At the MS0 level, CH5NSe2 (space group Pc) (at 4 GPa) shows a theoretical lowest direct band-gap energy E_dir of 1.174 eV.

According to HSE06+D3, triclinic Se1 Te1 (space group No. 1) (+0.5% uniaxial strain along [100]) (remark: doubtful: the step to a band edge, which was taken from another method's bands, may not hold here) has a theoretical lowest direct band-gap energy E_dir of 1.573 eV. In the lab, unstrained Se0.5Te0.5 (alloy, P3121) shows an optical gap of 0.75 eV (approximate, nominal composition, optical absorption).

According to N12-SX, In2Al4P5Sb (space group P3m1) has a theoretical lowest direct band-gap energy E_dir of 1.511 eV.

At the HSE06 level, Cu2SiSe3 (space group Cc) (+3% biaxial strain in the (100) plane) shows a theoretical lowest direct band-gap energy E_dir of 1.207 eV and a median optical excitation energy of 4.599 eV.